Rb2KVCl5 (rubidium potassium vanadium chloride) (P4/mmm) | DFT-PBEsol | largest local moment 2.28 μ_B | saturation magnetic polarisation J_s 0.00 T | E(lowest non-FM order) − E(FM) -107 meV per magnetic atom
CuTiCl6 (P21) | r²SCAN+U | ΔE_f -1.30 eV atom⁻¹
CsCrVCl6 (cesium chromium vanadium chloride) (P3m1) | r²SCAN+U | ΔE_f -1.70 eV atom⁻¹
BeHPO4·H2O (Cc) | DFT-HSE06 | calculated band-gap energy 7.72 eV
intermetallic BaAu2 (P6/mmm) | DFT-PBE | G 16.2 GPa | tensile modulus 43 GPa
TcN2Cl4 (I4/m) | r²SCAN+rVV10 | largest local moment 1.29 μ_B | saturation magnetic polarisation J_s 0.00 T | E(lowest non-FM order) − E(FM) -40 meV per magnetic atom
Cs2Hf2O5 (cesium hafnium oxide) (Fddd) | DFT-PBE | V/N 21.7 Å^3/atom
Ta2N (P-31m), no spin | DFT-PBE | V/N 13.5 Å^3/atom
SrCd2I6 (strontium cadmium iodide) (P-3m1) | DFT-r2SCAN | ΔE_f -1.11 eV atom⁻¹
AlB2-type niobium diboride (P6/mmm) | DFT-r2SCAN | ΔE_f -0.76 eV atom⁻¹; vs measured: formation enthalpy = -251.2 kJ/mol (298 K)
OH2SeCl4 (P1) | r²SCAN+D4 | calculated band-gap energy 2.55 eV
CuMoO4-III (P-1) | DFT-r2SCAN | largest local moment 0.66 μ_B | saturation magnetic polarisation J_s 0.00 T | E(lowest non-FM order) − E(FM) -19 meV per magnetic atom